At the PET-MAD-S 1.6 (machine-learned potential) level, C1 N5 Nb6 (#10) shows a formation energy of -1.09 eV/atom. At the PBE level, Cu3O2Se (P-6m2) shows a formation energy of -0.15 eV/atom. At the PBE level, ZnB12C2 (R-3m) (remark: doubtful: it includes the strain energy of another functional's geometry) shows a formation energy of 0.03 eV/atom. In the lab, NbSi2 (hexagonal, P6222) shows a formation enthalpy of -138.1 kJ/mol (298 K). At the vdW-DF level, niobium disilicide (NbSi$_2$) (#63) shows a formation energy of -0.22 eV/atom. According to PBEsol, Si4 Ta2 Ti1 V1 (#25) has a formation energy of -0.42 eV/atom. At the PET-OMat-S+D3(BJ) (machine-learned potential) level, Cs6 S6 Sn1 Zn1 (#8) shows a formation energy of -1.15 eV/atom. At the PBEsol level, a sheet of Bi1 Fe1 Sb1 Te4 shows a formation energy of 0.03 eV/atom. At the LDA level, Ag2 As1 Li1 (#225) (remark: doubtful: it includes the strain energy of another functional's geometry) shows a formation energy of -0.20 eV/atom. At the PBEsol level, Ge1 Mg1 Sr1 (#216) shows a formation energy of -0.43 eV/atom. According to PBE+D3, Bi4 I1 O4 P1 (#12) has a formation energy of -0.71 eV/atom. At the RPBE level, lead scandium antimonate (Pb$_2$ScSbO$_6$) (#38) shows a formation energy of -1.60 eV/atom. At the PBE+U level, Ba4 O16 V7 (#217) shows a formation energy of -2.69 eV/atom. At the PBE+D3(BJ) level, Al1 As2 I2 Nb1 (#10) shows a formation energy of -0.22 eV/atom. At the PBEsol level, ordered W$_{0.5}$Mo$_{0.5}$O$_3$ (#103) shows a formation energy of -2.11 eV/atom. At the r2SCAN level, Hf1 Si4 Ta1 Ti2 (#25) shows a formation energy of -0.42 eV/atom. According to PET-OMAD-S (machine-learned potential), Al1 N3 Sc2 (#12) has a formation energy of -1.74 eV/atom. When KO3I (P1) is measured, the formation enthalpy is -501.4 kJ/mol (298 K). At the PBE+D4 level, rhombohedral KO3I (R3m) (remark: doubtful: it includes the strain energy of another functional's geometry) shows a formation energy of -0.75 eV/atom. At the r²SCAN+rVV10 level, V2OTeI2 (Pmm2) shows a formation energy of -1.04 eV/atom. At the AM05 level, Ge1 Hf1 O8 Sn2 (#8) shows a formation energy of -1.93 eV/atom. At the PBEsol level, Ir1 O4 Ru1 (#65) shows a formation energy of -1.04 eV/atom. According to PBE+U, Cs2VW5O18 (Cmmm) has a formation energy of -2.30 eV/atom. At the r2SCAN level, Au1 Ni3 Sn4 (#51) shows a formation energy of -0.18 eV/atom. At the PET-OMat-S (machine-learned potential) level, Al1 As1 Ba2 Se6 (#123) shows a formation energy of -0.87 eV/atom. According to LAK, Cr1 N3 Nb1 V1 (#189) (remark: doubtful: it includes the strain energy of another functional's geometry) has a formation energy of -0.91 eV/atom.